DFT results

At the SevenNet-l3i5 (machine-learned potential) level, Ni5GeAs (P4/mmm) shows a C<sub>44</sub> of 76.28 GPa, a Hill-averaged Poisson ratio of 0.355, a polycrystalline longitudinal elastic wave velocity v<sub>l</sub> of 5.228 km/s, an isotropic aggregate V<sub>S</sub> of 2.476 km/s and a θ<sub>D</sub> from elastic constants of 359.5 K.

According to HSE06+D3(BJ), trigonal ordered GaTe<sub>0.75</sub>Se<sub>0.25</sub> (P3m1) (at a pressure of 3 GPa) has a computed E<sub>g</sub> of 0.55 eV.

At the PBEsol level, trigonal Al<sub>3</sub>BN<sub>2</sub>P<sub>2</sub> (P3m1) shows a min. optical phonon freq. at Γ (imag. as negative) of 86.55 1/cm.

According to HSE06, cubic ZnCuNiTa (F-43m) has a DOS near E<sub>F</sub> (about ±0.2 eV) of 0.246 states/eV per atom and a Fermi-surface average of v<sub>F</sub> of 5.075 10⁵ m/s.

According to WC, tetragonal RuTi<sub>2</sub>Nb (P4/mmm) has a DOS near E<sub>F</sub> (about ±0.2 eV) of 0.891 states/eV per atom and a Fermi-surface average of v<sub>F</sub> of 3.847 10⁵ m/s.

At the PET-OMat-S (machine-learned potential) level, Mo2RuRh3Si2 (I4mm) shows a mean atomic volume of 13.7 A^3/atom.

According to PBEsol, Cs3TlF4 (R3m) (+2% biaxial strain in the (0001) plane) has a min. optical phonon freq. at Γ (imag. as negative) of 35.28 1/cm.

At the HSE06 level, hexagonal Co<sub>2</sub>Ru<sub>3</sub>W (P-6m2) (remark: doubtful; without LO-TO splitting) shows a maximum zone-center phonon frequency (no LO-TO splitting) of 256 1/cm.

At the r2SCAN level, tetragonal Co<sub>3</sub>TaTi<sub>4</sub> (P4/mmm) (-0.8% [110] uniaxial strain) (remark: without LO-TO splitting) shows a maximum zone-center phonon frequency (no LO-TO splitting) of 319 1/cm.

According to PET-MAD-S 1.6 (machine-learned potential), triclinic ScInAg<sub>2</sub>Se<sub>3</sub>S (P1) (remark: without LO-TO splitting) has a maximum zone-center phonon frequency (no LO-TO splitting) of 342 1/cm.

At the LDA level, Ge5Si2C (Cmm2) (at 16 GPa) (remark: without LO-TO splitting) shows a maximum zone-center phonon frequency (no LO-TO splitting) of 712 1/cm.

According to PBEsol, rhombohedral CdPb<sub>3</sub>STe<sub>3</sub> (R3m) has a C<sub>13</sub> of 40.15 GPa, a C<sub>33</sub> of 68.84 GPa, a C<sub>44</sub> of 25.59 GPa, a Hill-averaged Poisson ratio of 0.322, a polycrystalline longitudinal elastic wave velocity v<sub>l</sub> of 3.126 km/s and an isotropic aggregate V<sub>S</sub> of 1.602 km/s.

At the r2SCAN+rVV10 level, Sn2HfSiO6 (R3) shows a lattice parameter a of 5.065 angstrom, a lattice constant c of 20.44 angstrom, a mass per unit volume of 5.925 g cm⁻³ and an average nearest-neighbor distance of 1.896 angstrom.

At the rSCAN level, orthorhombic Al<sub>2</sub>Ru (Cmcm) shows a DOS near E<sub>F</sub> (about ±0.2 eV) of 0.329 states/eV per atom.

At the HSE06 level, perovskite InBiO<sub>3</sub> (Pna2<sub>1</sub>) (+1.5% biaxial strain parallel to (010), zero out-of-plane strain) (remark: doubtful: two programs disagree under PBEsol) shows a longest Bi bond length in the first coordination shell of 3.059 angstrom.

At the SevenNet-l3i5 (machine-learned potential) level, monoclinic In<sub>2</sub>CaS<sub>3</sub>O (Cm) shows a min. optical phonon freq. at Γ (imag. as negative) of 51.84 1/cm.

According to SevenNet-l3i5 (machine-learned potential), tetragonal Au<sub>4</sub>GeBi<sub>2</sub>S (I4/mmm) has an E<sub>form</sub> of 0.09 eV per atom.

At the r2SCAN level, Ni2B (I4/mcm) (at 8 GPa) shows a lattice parameter a of 4.888 angstrom, a lattice constant c of 4.167 angstrom, a mass per unit volume of 8.553 g cm⁻³, an average nearest-neighbor distance of 2.092 angstrom and a mean Ni-site bond distance (CN = 15) of 2.423 angstrom. In experiments on Ni2B (CuAl2 type, I4/mcm) at ambient pressure, a = 4.989, c = 4.246 Å (X-ray powder diffraction) and the density is 7.9 g/cm³.

According to PBEsol+SOC, cubic GaRh<sub>2</sub>Ge (Fm-3m) has a DOS near E<sub>F</sub> (about ±0.2 eV) of 0.936 states/eV per atom.

According to r2SCAN, Cd2SSe (R3m) (+1.5% biaxial strain in the (0001) plane) has an ε<sub>zz</sub> (z normal to the (0001) plane) of -1.336 %.

At the GW (G₀W₀@HSE06) level, trigonal Ta<sub>2</sub>K<sub>3</sub>AsO<sub>9</sub> (P-3m1) shows a computed E<sub>g</sub> of 4.67 eV.

According to r2SCAN, TaTiC2 (Pmmn) has an electron-phonon coupling constant λ of 0.518 and a mean free path l<sub>e</sub> of conduction electrons at room temperature of 6.378 nm.

At the PBEsol level, rhombohedral Al<sub>3</sub>In<sub>2</sub>P<sub>2</sub>Sb<sub>3</sub> (R3m) shows a computed E<sub>g</sub> of 0.00 eV.

At the LDA level, CuAu-ordered In<sub>0.5</sub>Ga<sub>0.5</sub>P (P-4m2) shows a computed E<sub>g</sub> (direct) of 0.930 eV. When In0.5Ga0.5P (alloy, F-43m) is measured, the band gap is 1.9 eV (298 K, direct, random alloy (disordered Ga/In)).